Relaxed structures from a DFT study of these cases:
- N on O's site with added H near the interface of amorphous HfO2 on amorphous InGa3Zn2O8
- N on O's site near the interface of amorphous HfO2 on amorphous InGa3Zn2O8

They can include metastable forms and reference structures, such as a clean host or a free molecule. Learned potentials proposed many of the starting structures, and made any amorphous part.

A periodic cell (Ga30HHf40In10NO159Zn20, charge +4), relaxed in r2SCAN:
261
Lattice="11 0 0 0 11 0 0 0 25.96" pbc="T T T"
O 6.372 8.261 0.008
Ga 0.88 4.866 0.191
O 0.611 1.341 0.467
Ga 1.848 9.289 0.58
O 4.415 10.906 0.649
O 4.546 5.671 0.697
O 0.667 7.894 0.742
Zn 4.838 1.828 0.944
O 10.261 5.781 0.948
O 3.503 8.411 0.921
In 9.71 2.391 1.091
O 7.668 9.909 1.376
O 1.847 5.517 1.685
O 7.253 5.808 1.662
Zn 7.288 0.813 1.773
Zn 7.138 7.894 1.82
In 9.778 9.801 1.901
O 1.012 10.285 1.933
Zn 5.758 4.537 2.031
O 3.213 1.931 2.107
O 6.214 2.586 2.144
Ga 4.585 9.732 2.123
Ga 1.433 1.251 2.181
Ga 0.476 6.76 2.292
O 9.145 7.762 2.327
Zn 2.708 3.802 2.387
O 9.355 0.827 2.494
O 0.807 3.076 2.544
In 3.464 6.774 2.457
O 8.868 3.607 2.567
Ga 8.928 5.468 2.551
O 5.311 8.029 2.838
O 5.81 0.026 3.047
O 1.674 7.828 3.197
O 4.195 4.788 3.289
O 3.367 10.144 3.443
O 10.598 5.72 3.572
Zn 4.106 1.003 3.689
Zn 7.5 2.809 3.673
Ga 1.534 9.642 3.726
Ga 0.383 4.103 4.044
O 1.195 0.681 4.055
O 10.295 9.621 4.079
O 8.13 6.012 4.246
In 10.094 0.797 4.513
In 9.083 7.877 4.485
Ga 6.771 10.579 4.531
O 3.621 6.919 4.723
Ga 5.51 7.777 4.71
O 7.131 8.806 4.738
O 8.022 0.945 4.965
O 10.36 2.923 5.045
O 1.881 4.629 5.049
O 6.564 3.539 5.146
Ga 3.719 5.053 5.098
O 3.673 1.98 5.235
Ga 7.286 5.141 5.592
O 1.709 9.331 5.603
O 5.838 6.264 5.74
O 5.891 0.172 6.04
In 1.96 1.101 6.012
Ga 2.809 7.963 6.021
Zn 5.027 2.837 6.243
O 4.606 8.613 6.335
O 9.848 7.755 6.41
O 10.837 0.292 6.537
Zn 0.006 9.278 6.531
Ga 7.478 1.059 6.799
Ga 10.499 3.212 6.843
O 3.904 4.497 6.933
Zn 1.772 5.094 7.024
Ga 4.757 10.276 7.133
O 8.185 5.107 7.231
O 1.195 2.579 7.306
O 10.865 4.934 7.314
Zn 5.578 7.146 7.433
O 3.078 10.968 7.433
Ga 9.624 6.306 7.497
O 2.14 7.051 7.468
O 9.116 2.204 7.591
O 6.325 2.281 7.598
O 8.306 10.672 7.814
Ga 9.968 0.474 8.212
O 7.209 7.582 8.345
In 7.738 3.558 8.647
O 0.364 9.764 8.58
O 5.748 10.29 8.687
Ga 7.452 9.312 8.874
Ga 2.176 10.23 8.878
Zn 1.863 2.525 9.036
Ga 4.252 4.597 8.968
O 4.562 6.544 8.958
Zn 5.514 1.442 9.235
O 3.874 2.754 9.234
O 10.061 6.885 9.2
Ga 2.691 7.151 9.29
O 3.402 8.975 9.449
O 6.109 4.522 9.708
O 2.51 5.296 9.682
Ga 10.666 8.576 9.864
O 2.047 0.654 9.993
O 10.01 0.968 10.02
O 7.238 1.947 10.062
In 6.383 6.601 10.193
O 8.944 9.306 10.152
O 8.877 4.151 10.428
O 1.262 7.81 10.534
Ga 4.838 9.767 10.454
Ga 9.555 5.876 10.664
O 6.4 8.773 10.664
O 1.183 3.008 10.767
O 4.916 0.532 10.877
Ga 8.402 0.842 10.944
Zn 0.567 0.463 11.168
In 3.41 1.862 11.243
O 8.172 6.839 11.349
Ga 1.879 4.678 11.37
Zn 7.233 3.436 11.457
O 0.035 5.289 11.607
O 3.555 3.882 11.809
Ga 7.988 8.772 11.752
In 10.313 3.122 11.889
O 0.183 9.7 11.931
O 5.218 6.408 11.986
H 3.664 8.288 12.006
O 4.167 9.086 12.229
O 7.912 10.649 12.252
O 8.468 2.081 12.409
Ga 1.052 8.088 12.447
Ga 4.668 4.888 12.771
O 0.11 1.404 12.876
O 2.09 6.454 12.885
O 2.884 0.916 13.015
N 6.221 3.694 13.16
Zn 5.713 7.786 13.184
O 1.319 3.83 13.342
O 10.476 7.439 13.252
O 7.473 8.396 13.509
Zn 10.572 10.529 13.534
O 9.632 4.221 13.651
Hf 0.146 5.565 13.729
Zn 3.254 10.145 13.659
O 5.978 2.445 13.845
Hf 7.667 0.881 13.967
Hf 1.667 2.045 14.118
O 6.817 4.498 14.194
O 1.92 8.682 14.157
O 4.138 5.268 14.527
Zn 8.889 7.68 14.511
Hf 2.968 6.961 14.81
O 9.157 10.804 14.814
O 4.824 7.992 14.895
O 0.809 0.133 15.079
O 6.163 10.903 15.061
O 8.623 2.228 15.304
O 9.659 6.078 15.333
O 3.461 2.466 15.398
Hf 8.605 4.259 15.386
O 1.363 5.778 15.407
Hf 5.234 3.875 15.627
O 3.397 10.426 15.582
O 0.751 2.526 15.934
Hf 10.195 1.114 16.142
Hf 5.994 9.071 16.126
Hf 4.659 0.804 16.259
O 7.764 8.23 16.301
Hf 1.419 9.57 16.295
O 6.897 5.014 16.511
O 2.631 7.83 16.645
O 10.838 8.053 16.691
O 5.941 2.354 16.794
Hf 0.049 6.014 16.925
O 9.864 4.306 17.03
Hf 2.316 3.094 17.182
O 4.164 4.213 17.308
O 10.604 10.473 17.343
O 5.465 10.481 17.649
O 5.341 7.771 17.689
Hf 9.201 8.778 17.744
O 3.67 1.675 17.904
O 9.678 1.806 17.967
O 1.482 4.745 17.972
Hf 6.638 6.264 18.011
O 2.343 10.111 17.96
O 8.122 10.414 18.239
Hf 3.405 8.219 18.532
O 1.326 2.089 18.637
O 8.325 7.05 18.677
Hf 5.256 3.017 18.79
Hf 10.447 3.525 18.892
O 10.702 5.949 18.946
O 1.541 7.774 19.232
Hf 9.878 0.28 19.328
O 5.942 4.971 19.282
Hf 2.71 0.574 19.415
Hf 6.547 0.09 19.522
O 3.638 6.413 19.52
O 6.958 2.226 19.632
O 10.013 9 19.58
O 8.819 4.386 19.808
Hf 1.633 5.79 19.918
O 4.745 1.056 20.021
O 3.518 9.572 20.09
O 0.776 10.915 20.188
O 4.141 3.49 20.389
O 9.972 2.07 20.451
O 0.691 4.013 20.498
Hf 9.399 6.282 20.462
O 8.309 0.126 20.646
Hf 0.777 8.93 20.724
O 6.23 9.704 20.959
O 2.43 1.625 21.217
Hf 4.618 5.349 21.153
Hf 7.784 3.278 21.287
O 0.25 6.849 21.333
O 8.181 7.602 21.387
Hf 0.599 2.253 21.614
O 2.593 5.681 21.716
O 6.578 4.863 21.803
O 5.293 7.17 21.944
Hf 4.411 9.075 21.906
Hf 4.276 2.058 22.045
Hf 8.173 9.575 21.965
O 2.295 8.498 22.129
O 10.298 9.506 22.093
O 8.999 5.253 22.224
O 6.308 2.167 22.414
O 4.294 10.992 22.541
O 4.225 4.013 22.868
Hf 7.193 6.567 22.887
O 8.765 2.703 22.978
Hf 1.654 6.802 23.125
O 0.526 3.432 23.212
O 0.466 0.911 23.296
O 7.216 8.612 23.532
O 8.7 10.703 23.641
Hf 9.669 4.33 23.925
Hf 10.711 10.164 23.932
O 0.349 8.211 24.028
O 4.294 8.907 24.04
O 3.216 1.729 24.067
Hf 7.17 2.104 24.376
O 5.836 5.909 24.426
O 3.139 6.342 24.39
O 0.329 5.768 24.489
O 8.617 6.35 24.515
O 6.101 0.259 24.637
Hf 3.956 10.855 24.583
Hf 1.308 2.166 24.737
Hf 4.173 4.434 24.804
O 1.926 10.308 25.013
O 8.063 3.823 25.098
Hf 7.49 9.908 25.229
O 5.465 2.949 25.343
Hf 10.193 7.314 25.428
Hf 4.675 7.421 25.371
O 10.703 3.476 25.576
O 2.367 3.811 25.554
O 9.613 9.337 25.618
Zn 7.264 5.439 25.762
O 8.199 1.199 25.925

A periodic cell (Ga30HHf40In10NO159Zn20, charge +6), relaxed in r2SCAN:
261
Lattice="11 0 0 0 11 0 0 0 25.96" pbc="T T T"
O 6.377 8.25 0.011
Ga 0.853 4.878 0.245
O 0.578 1.339 0.462
Ga 1.835 9.262 0.574
O 4.537 5.666 0.694
O 4.433 10.898 0.666
O 0.683 7.848 0.752
Zn 4.837 1.828 0.947
O 3.494 8.399 0.925
O 10.233 5.766 0.989
In 9.679 2.376 1.079
O 7.639 9.894 1.401
O 1.83 5.522 1.732
O 7.248 5.785 1.671
Zn 7.262 0.793 1.793
Zn 7.136 7.865 1.816
In 9.756 9.803 1.916
O 0.975 10.268 1.903
O 3.199 1.918 2.087
Zn 5.776 4.512 2.077
Ga 4.601 9.704 2.117
Ga 1.411 1.264 2.168
O 6.206 2.556 2.152
Ga 0.45 6.757 2.336
O 9.16 7.761 2.306
Zn 2.71 3.791 2.395
In 3.45 6.762 2.449
O 9.33 0.814 2.496
O 0.816 3.089 2.555
O 8.857 3.565 2.571
Ga 8.926 5.413 2.551
O 5.316 8.003 2.821
O 5.803 10.997 3.065
O 1.641 7.825 3.247
O 4.199 4.764 3.292
O 3.362 10.114 3.41
Zn 4.096 0.978 3.644
O 10.581 5.697 3.611
Zn 7.518 2.729 3.671
Ga 1.534 9.656 3.665
O 1.167 0.658 4.008
Ga 0.407 4.092 4.081
O 10.266 9.589 4.126
O 8.096 5.975 4.228
In 10.076 0.785 4.493
In 9.054 7.831 4.459
Ga 6.76 10.532 4.538
O 3.619 6.912 4.677
Ga 5.506 7.741 4.689
O 7.12 8.758 4.743
O 8.009 0.894 4.979
O 10.352 2.878 5.017
O 6.522 3.472 5.089
O 1.909 4.62 5.1
Ga 3.75 5.045 5.106
O 3.666 1.827 5.253
Ga 7.223 5.072 5.53
O 1.744 9.439 5.565
O 5.784 6.204 5.706
Ga 2.792 8.002 5.909
In 1.969 0.897 5.984
O 5.908 0.083 6.077
Zn 5.039 2.716 6.181
O 4.594 8.556 6.339
Zn 10.966 9.25 6.345
O 9.838 7.687 6.391
O 10.792 0.234 6.507
Ga 7.492 0.959 6.819
Ga 10.547 3.046 6.819
O 4.029 4.397 6.893
Zn 1.741 5.073 7.061
O 10.832 4.797 7.218
O 8.112 5.032 7.166
Ga 4.754 10.205 7.155
O 1.236 2.428 7.258
Ga 9.598 6.142 7.332
O 2.1 7.114 7.346
Zn 5.525 7.056 7.416
O 3.089 10.894 7.517
O 9.138 2.097 7.602
O 6.327 2.205 7.58
O 8.298 10.565 7.852
Ga 9.981 0.347 8.214
O 7.097 7.497 8.394
O 0.39 9.696 8.501
In 7.763 3.476 8.568
O 5.718 10.218 8.728
Ga 4.269 4.476 8.829
Ga 7.417 9.223 8.901
Zn 1.921 2.211 8.956
O 4.494 6.412 8.977
Ga 2.186 10.138 8.952
O 2.292 5.175 9.147
O 9.965 6.647 9.07
Ga 2.693 7.114 9.118
Zn 5.537 1.314 9.202
O 3.878 2.676 9.267
Ga 10.596 8.334 9.477
O 3.396 8.881 9.568
O 6.134 4.436 9.674
O 10.049 0.772 10.04
O 7.293 1.8 9.974
O 2.129 0.578 10.072
O 9.014 9.08 10.093
In 6.312 6.536 10.222
O 1.154 7.672 10.316
O 8.87 4.036 10.429
Ga 4.855 9.736 10.536
O 0.894 2.849 10.583
Ga 9.485 5.77 10.618
Ga 1.571 4.528 10.716
O 6.448 8.758 10.708
O 4.96 0.516 10.918
Ga 8.431 0.757 10.928
Zn 0.59 0.471 11.223
In 3.513 1.927 11.281
Zn 7.124 3.342 11.261
O 8.13 6.708 11.37
O 3.251 4.151 11.478
O 0.072 5.315 11.525
Ga 8.076 8.629 11.739
In 10.221 3.044 11.953
O 5.155 6.41 12.004
Ga 1.04 8.033 12.147
H 3.641 8.377 12.126
O 0.994 9.84 12.215
O 8.264 10.482 12.236
O 4.21 9.129 12.345
O 8.371 2.003 12.406
O 5.513 2.969 12.546
Ga 3.702 5.495 12.58
O 2.267 6.765 12.906
O 0.132 1.404 13.013
O 2.978 1.09 13.082
O 10.543 7.493 13.108
Zn 5.715 7.739 13.243
O 1.356 3.932 13.39
O 7.029 4.053 13.501
O 7.483 8.378 13.507
N 5.934 3.456 13.61
O 9.649 4.255 13.628
Hf 0.162 5.607 13.68
Zn 3.23 10.254 13.697
Zn 0.127 10.401 13.78
Hf 8.11 0.593 14
Hf 1.703 2.182 14.158
O 3.982 5.361 14.407
Zn 8.821 7.708 14.613
O 1.954 8.876 14.601
O 9.553 10.619 14.907
Hf 2.938 7.171 15.012
O 4.888 7.867 15.008
O 6.555 0.108 15.128
O 8.806 2.161 15.242
O 9.641 6.094 15.261
O 1.124 0.266 15.363
O 3.502 2.575 15.433
Hf 8.603 4.227 15.363
O 1.305 5.904 15.376
O 4.133 10.401 15.443
Hf 5.003 4.198 15.702
O 0.749 2.701 15.955
O 6.846 5.266 15.985
Hf 5.857 9.28 16.108
Hf 10.365 1.177 16.24
Hf 4.861 1.037 16.308
O 7.68 8.282 16.355
Hf 1.343 9.534 16.532
O 6.042 2.689 16.612
O 10.778 8.065 16.755
Hf 10.99 6.031 16.92
O 2.599 7.787 16.871
O 9.716 4.37 17.03
Hf 2.309 3.127 17.239
O 4.015 4.416 17.334
O 10.669 10.506 17.457
Hf 6.769 6.509 17.658
O 5.354 7.952 17.734
O 5.604 10.728 17.687
Hf 9.165 8.868 17.805
O 3.833 1.829 17.94
O 2.565 10.186 17.93
O 9.736 1.853 18.003
O 1.375 4.746 17.967
O 8.167 10.52 18.31
O 1.398 2.041 18.615
O 8.36 7.119 18.645
Hf 3.465 8.22 18.685
Hf 5.4 3.226 18.772
O 6.196 5.051 18.781
Hf 10.422 3.591 18.935
O 10.678 6 18.954
O 1.546 7.854 19.297
Hf 9.907 0.325 19.411
Hf 2.806 0.631 19.442
Hf 6.567 0.186 19.606
O 6.979 2.305 19.647
O 3.636 6.405 19.629
O 10.004 9.064 19.632
O 8.835 4.424 19.841
Hf 1.584 5.849 19.958
O 4.755 1.066 20.141
O 3.537 9.613 20.165
O 0.847 10.945 20.215
O 4.346 3.628 20.382
O 10.017 2.122 20.475
O 0.711 4.043 20.483
Hf 9.365 6.338 20.475
O 8.329 0.205 20.721
Hf 0.783 8.986 20.805
O 6.245 9.768 21.029
O 2.473 1.768 21.195
Hf 7.785 3.37 21.349
Hf 4.501 5.42 21.355
O 0.206 6.884 21.352
O 8.166 7.651 21.399
Hf 0.627 2.301 21.655
O 6.533 4.954 21.71
O 2.483 5.679 21.783
O 5.268 7.23 22.018
Hf 4.428 9.135 21.976
Hf 8.181 9.622 22.007
Hf 4.306 2.079 22.073
O 10.304 9.571 22.137
O 8.941 5.267 22.235
O 2.287 8.519 22.185
O 6.324 2.242 22.441
O 4.277 0.049 22.595
O 4.174 4.036 22.914
Hf 7.19 6.609 22.905
O 8.772 2.744 23.009
O 0.527 3.486 23.234
Hf 1.609 6.839 23.199
O 0.485 0.945 23.305
O 7.234 8.632 23.56
O 8.699 10.742 23.688
Hf 9.656 4.368 23.97
Hf 10.713 10.207 23.99
O 3.206 1.769 24.122
O 0.291 8.234 24.064
O 4.293 8.949 24.083
Hf 7.179 2.109 24.403
O 5.829 5.905 24.417
O 3.131 6.362 24.399
O 0.303 5.795 24.544
O 8.607 6.346 24.533
O 6.093 0.28 24.644
Hf 3.933 10.891 24.631
Hf 1.294 2.207 24.76
Hf 4.154 4.434 24.878
O 1.907 10.305 25.023
O 8.073 3.816 25.153
Hf 7.476 9.931 25.26
O 5.468 2.961 25.358
Hf 4.675 7.43 25.374
Hf 10.152 7.335 25.488
O 10.691 3.488 25.593
O 2.347 3.835 25.612
O 9.605 9.362 25.662
Zn 7.231 5.429 25.77
O 8.184 1.178 25.947

A periodic cell (Ga30HHf40In10NO159Zn20, charge +5, net moment 1 μB), relaxed in r2SCAN:
261
Lattice="11 0 0 0 11 0 0 0 25.96" pbc="T T T"
O 6.369 8.259 0.017
Ga 0.869 4.885 0.201
O 0.586 1.346 0.467
Ga 1.841 9.285 0.583
O 4.54 5.671 0.704
O 4.433 10.896 0.656
O 0.667 7.887 0.753
Zn 4.845 1.827 0.933
O 3.494 8.408 0.932
O 10.25 5.788 0.957
In 9.695 2.382 1.085
O 7.656 9.905 1.391
O 1.84 5.527 1.693
O 7.239 5.801 1.672
Zn 7.278 0.805 1.798
Zn 7.129 7.887 1.832
In 9.76 9.8 1.917
O 0.99 10.283 1.925
O 3.198 1.916 2.065
Zn 5.747 4.528 2.05
Ga 4.576 9.72 2.131
Ga 1.416 1.252 2.175
O 6.205 2.575 2.155
Zn 2.7 3.789 2.337
Ga 0.475 6.763 2.31
O 9.137 7.753 2.331
O 9.335 0.828 2.513
Ga 8.93 5.472 2.545
In 3.466 6.758 2.467
O 0.82 3.081 2.57
O 8.882 3.612 2.551
O 5.303 8.02 2.849
O 5.801 0.012 3.058
O 1.674 7.822 3.23
O 4.161 4.742 3.299
O 3.345 10.15 3.433
Zn 4.11 1.01 3.643
O 10.601 5.717 3.585
Zn 7.53 2.819 3.653
Ga 1.51 9.647 3.71
O 1.161 0.676 4.036
Ga 0.374 4.096 4.071
O 10.297 9.597 4.087
O 8.131 5.997 4.245
In 10.073 0.774 4.534
In 9.084 7.854 4.497
Ga 6.751 10.554 4.543
O 3.638 6.864 4.715
Ga 5.527 7.754 4.717
O 7.138 8.789 4.736
O 8.016 0.887 5.002
O 10.328 2.909 5.049
O 6.613 3.516 5.136
Ga 3.661 4.987 5.107
O 3.673 1.984 5.187
O 1.827 4.632 5.159
Ga 7.284 5.133 5.592
O 1.711 9.372 5.596
O 5.88 6.288 5.774
Ga 2.795 7.966 5.929
In 1.976 1.057 5.95
O 5.869 0.126 6.064
Zn 5.088 2.768 6.172
O 4.586 8.581 6.334
O 9.829 7.721 6.442
Zn 0.004 9.234 6.528
O 10.814 0.234 6.558
Ga 7.471 0.978 6.823
Ga 10.499 3.155 6.85
O 4.065 4.424 6.882
Zn 1.668 5.13 7.112
O 1.204 2.526 7.247
Ga 4.728 10.228 7.157
O 8.129 5.114 7.259
O 10.773 4.873 7.394
O 2.084 7.104 7.377
O 3.068 10.998 7.438
Ga 9.579 6.285 7.542
Zn 5.53 7.109 7.463
O 9.123 2.142 7.611
O 6.334 2.232 7.592
O 8.281 10.602 7.87
Ga 9.946 0.407 8.231
O 7.123 7.538 8.443
In 7.75 3.515 8.6
O 0.332 9.721 8.632
O 5.722 10.262 8.717
Ga 4.264 4.5 8.825
Ga 2.148 10.179 8.833
Zn 1.951 2.248 8.909
Ga 7.41 9.268 8.944
O 4.484 6.449 9.007
Zn 5.528 1.338 9.207
O 3.886 2.674 9.22
O 2.327 5.17 9.179
Ga 2.667 7.15 9.165
O 10.014 6.87 9.262
O 3.421 8.941 9.288
O 6.104 4.47 9.694
O 2.127 0.561 10.025
O 7.233 1.878 10.042
Ga 10.663 8.547 9.954
O 9.961 0.861 10.055
In 6.284 6.562 10.252
O 8.894 9.22 10.257
O 8.851 4.119 10.432
O 1.322 7.698 10.488
Ga 4.729 9.731 10.482
O 0.981 2.832 10.566
Ga 9.492 5.846 10.704
O 6.302 8.742 10.74
Ga 1.641 4.516 10.752
O 4.929 0.501 10.907
Ga 8.35 0.758 10.971
Zn 0.574 0.489 11.126
In 3.461 1.881 11.24
Zn 7.118 3.422 11.299
O 8.077 6.742 11.444
O 3.358 4.056 11.477
O 0.09 5.224 11.53
Ga 7.858 8.721 11.829
In 10.239 3.051 11.881
O 0.338 9.678 11.897
O 5.148 6.449 12.08
O 3.759 9.059 12.072
H 4.209 8.206 12.236
O 7.877 10.585 12.325
O 8.431 2.045 12.393
Ga 1.34 8.134 12.382
Ga 3.799 5.355 12.631
O 0.172 1.396 12.893
O 2.302 6.504 12.949
O 2.995 0.954 13.034
N 6.386 3.687 13.119
O 10.74 7.382 13.145
O 1.447 3.801 13.373
Zn 10.78 10.508 13.536
O 9.692 4.225 13.617
Zn 6.252 6.868 13.59
O 7.589 8.241 13.636
Hf 0.296 5.482 13.68
Zn 3.416 10.158 13.667
O 6.057 2.619 13.854
Hf 7.807 0.826 14.02
O 6.795 4.667 13.981
Hf 1.738 2.038 14.14
O 1.98 8.71 14.277
Zn 9.23 7.713 14.357
O 4.065 5.213 14.464
O 9.33 10.789 14.792
O 4.981 7.738 14.887
Hf 3.025 7.047 14.954
O 0.973 0.137 15.144
O 6.378 10.998 15.177
O 8.716 2.252 15.293
O 9.736 6.073 15.264
O 3.504 2.425 15.428
Hf 8.653 4.293 15.375
O 1.405 5.785 15.407
O 3.94 10.222 15.518
Hf 5.205 3.961 15.61
O 0.786 2.563 15.938
Hf 5.877 9.127 16.078
Hf 10.281 1.151 16.17
Hf 4.758 0.866 16.362
O 6.905 5.111 16.361
Hf 1.328 9.53 16.375
O 7.605 8.196 16.484
O 2.569 7.83 16.739
O 10.763 8.069 16.653
O 5.997 2.458 16.757
Hf 0.068 6.032 16.911
O 9.854 4.342 17.006
Hf 2.339 3.126 17.2
O 4.155 4.302 17.249
O 10.629 10.479 17.349
O 5.25 7.848 17.693
O 5.519 10.566 17.736
Hf 9.131 8.813 17.774
Hf 6.673 6.426 17.874
O 2.424 10.2 17.88
O 3.748 1.773 17.956
O 9.72 1.827 17.966
O 1.479 4.773 17.975
O 8.15 10.483 18.273
O 1.363 2.113 18.627
Hf 3.398 8.265 18.601
O 8.319 7.092 18.732
Hf 5.338 3.166 18.777
Hf 10.451 3.556 18.907
O 10.685 5.975 18.929
O 5.982 5.092 19.138
O 1.507 7.833 19.232
Hf 9.874 0.301 19.359
Hf 2.742 0.626 19.435
Hf 6.538 0.146 19.573
O 6.96 2.289 19.644
O 3.61 6.455 19.559
O 10.002 9.05 19.589
O 8.828 4.398 19.804
Hf 1.607 5.836 19.934
O 4.743 1.059 20.105
O 3.481 9.622 20.12
O 0.802 10.938 20.175
O 4.213 3.546 20.369
O 9.992 2.099 20.452
O 0.691 4.044 20.494
Hf 9.384 6.297 20.469
O 8.312 0.17 20.686
Hf 0.768 8.971 20.754
O 6.227 9.73 20.99
O 2.437 1.698 21.213
Hf 4.589 5.398 21.183
Hf 7.798 3.327 21.321
O 0.232 6.872 21.332
O 8.201 7.624 21.421
Hf 0.601 2.287 21.64
O 2.565 5.695 21.732
O 6.56 4.908 21.76
Hf 4.403 9.108 21.939
Hf 4.294 2.077 22.049
O 5.282 7.205 21.968
Hf 8.17 9.6 21.989
O 2.288 8.513 22.142
O 10.3 9.549 22.109
O 8.973 5.234 22.218
O 6.321 2.207 22.426
O 4.28 0.021 22.567
O 4.215 4.041 22.865
Hf 7.183 6.591 22.898
O 8.78 2.715 22.998
Hf 1.642 6.821 23.149
O 0.533 3.466 23.227
O 0.472 0.934 23.302
O 7.212 8.627 23.549
O 8.696 10.723 23.666
Hf 9.662 4.351 23.949
O 0.332 8.231 24.041
Hf 10.71 10.19 23.96
O 3.215 1.757 24.093
O 4.288 8.927 24.056
Hf 7.176 2.108 24.388
O 5.829 5.913 24.429
O 3.132 6.356 24.397
O 0.318 5.789 24.502
O 8.614 6.35 24.515
O 6.097 0.274 24.638
Hf 3.946 10.877 24.605
Hf 1.305 2.189 24.751
Hf 4.168 4.438 24.812
O 1.917 10.319 25.024
O 8.063 3.826 25.119
Hf 7.479 9.921 25.249
O 5.467 2.961 25.345
Hf 10.176 7.331 25.448
Hf 4.668 7.429 25.383
O 10.699 3.488 25.585
O 2.361 3.83 25.577
O 9.606 9.351 25.637
Zn 7.249 5.44 25.772
O 8.188 1.193 25.942
